Computed values

At the r²SCAN+rVV10 level, Bi2Se4Sn in R-3m shows a distance between the nearest bismuth and selenium atoms of 2.85 Å and a distance between the nearest tin and selenium atoms of 2.98 Å. At the DFT (r2SCAN) level, CaY2F8 in Fmm2 shows a b-axis hole mass mh,b of 14 m_0 and a hole effective mass along the c axis of 19 m_0. According to DFT (r2SCAN), BrK3Mo2O7 in P6_3/mmc has a distance between the nearest molybdenum and oxygen atoms of 1.74 Å, a distance between the nearest potassium and oxygen atoms of 2.76 Å and a distance between the nearest potassium and bromine atoms of 3.27 Å. At the hybrid DFT (HSE06) level, Cu2P2Pu in P-3m1 shows a calculated energy gap of 0.00 eV. According to DFT (r2SCAN), CaSnZn in P6_3mc has an average QTAIM charge of Ca of 1.35 e, an average QTAIM charge of Zn of -0.30 e and an average QTAIM charge of Sn of -1.05 e. According to DFT (r2SCAN), AuCa2Na3O6 in C2/m has an Au 5d orbital occupancy per atom of 8.3, a mean energy of the filled gold 5d states measured from the valence band edge of -5.03 eV, an O 2p orbital occupancy per atom of 5.2 and a mean energy of the filled oxygen 2p states measured from the valence band edge of -1.46 eV. According to DFT (r2SCAN), Ca2O8Pd3 in C2/m has an electron effective mass along the b axis of 1.2 m_0, an electron effective mass at 7° from the a axis of 2.4 m_0 and an electron m* at 7° relative to the a–b plane normal of 7.5 m_0. According to r²SCAN+rVV10, PS4Sc in P-1 has an electron effective mass at 25° from the a axis of 0.81 m_0, a conduction-band effective mass 25° off the ac-plane normal of 1.0 m_0 and an electron m* at 17° relative to the a–b plane normal of 5.1 m_0.